Computed values

the reaction CH2NC* + O* → CHNC* + OH* on Ru(0001) by harmonic transition-state theory on r²SCAN+rVV10//rev-vdW-DF2 (remark: the same calculation in rev-vdW-DF2 missed its lab check on barriers) => common logarithm of the rate constant of the forward reaction in s⁻¹ per site, at 200 °C and unit coverages -3.5, common logarithm of the rate constant of the forward reaction in s⁻¹ per site, at 300 °C and unit coverages -0.7, common logarithm of the rate constant of the forward reaction in s⁻¹ per site, at 400 °C and unit coverages 1.3, 300 °C reverse rate constant per site at unit coverages, log10(k/s⁻¹) 3.6
CH<sub>2</sub>(ads) → CH(ads) + H(ads) on Si-terminated TaSi<sub>2</sub>(10-12) by harmonic transition-state theory on r²SCAN+rVV10//rev-vdW-DF2 (remark: the same calculation in rev-vdW-DF2 missed its lab check on barriers; the surface itself rearranges) => log10 of the rate constant of the forward reaction in s⁻¹ at 200 °C 8.1, log10 of the rate constant of the forward reaction in s⁻¹ at 300 °C 8.9, log10 of the rate constant of the forward reaction in s⁻¹ at 400 °C 9.6
the reaction SiH4* + Cl* → SiH3* + HCl* on Si-terminated C54-TiSi2(111) precovered with 10.3 Cl per nm², 1.36 nm² cell by harmonic transition-state theory on optB88-vdW//rev-vdW-DF2 (remark: the same calculation in rev-vdW-DF2 missed its lab check on clean surfaces' barriers; the surface itself rearranges; the layer rearranges into a lower form than its reference; the layer has a lower arrangement that the search missed; the layer rearranges into a higher form than its reference, and a lower one may exist; may include a further rebuilding of the surface; a lower path may have been missed; only an estimate, as no saddle converged) => common logarithm of the rate constant of the forward reaction in s⁻¹ per site, at 200 °C and unit coverages -13.5, common logarithm of the rate constant of the forward reaction in s⁻¹ per site, at 300 °C and unit coverages -9.3, common logarithm of the rate constant of the forward reaction in s⁻¹ per site, at 400 °C and unit coverages -6.4
the reaction MoF5* → MoF4* + F* on Si-terminated Mo3Si(110) by harmonic transition-state theory on optB88-vdW//rev-vdW-DF2 (remark: the same calculation in rev-vdW-DF2 missed its lab check on barriers; further bonds break past the saddle) => log10 of the rate constant of the forward reaction in s⁻¹ at 200 °C 10.9, log10 of the rate constant of the forward reaction in s⁻¹ at 300 °C 11.3, log10 of the rate constant of the forward reaction in s⁻¹ at 400 °C 11.6, log10 γ at 300 °C, γ = reaction probability per gas-surface collision 0.0